compound	symmetry	functional	result
Co5 O8	F-43m	PET-OMat-S (machine-learned potential)	polycrystalline shear modulus in the Voigt-Reuss-Hill approximation 59.94 GPa; Young's modulus (Voigt–Reuss–Hill average) 157.4 GPa; C11 196.3 GPa; C12 112.0 GPa; C44 75.89 GPa; polycrystalline Poisson's ratio ν (Hill average) 0.313
Au1 Ti1 Tl2	P4/mmm	MACE-MPA-0 (machine-learned potential)	polycrystalline shear modulus in the Voigt-Reuss-Hill approximation 20.51 GPa; Young's modulus (Voigt–Reuss–Hill average) 55.94 GPa; C11 89.70 GPa; C12 53.67 GPa; C13 59.86 GPa; C33 92.20 GPa
Al2 As3 Ga4 Sb3	P3m1	DFT (PBEsol)	polycrystalline shear modulus in the Voigt-Reuss-Hill approximation 32.89 GPa; Young's modulus (Voigt–Reuss–Hill average) 83.22 GPa; C11 106.8 GPa; C12 38.53 GPa; C13 30.44 GPa; C33 119.8 GPa
O3 S1	R-3c	DFT (PBEsol)	polycrystalline shear modulus in the Voigt-Reuss-Hill approximation 210.1 GPa; Young's modulus (Voigt–Reuss–Hill average) 456.8 GPa; C11 395.9 GPa; C12 5.74 GPa; C13 90.57 GPa; C33 539.6 GPa